First-principles data

ordered HgS0.5Te0.5 in P3m1, trigonal
functional: PBE+D3
mean atomic volume: 31 Å^3/atom

Na5InGe2 in P21/m, +1.6% uniaxial strain along [100]
functional: GGA-PBEsol
E_strained − E_unstrained: 0.406 meV atom⁻¹
σ (uniaxial, tension positive): 0.329 GPa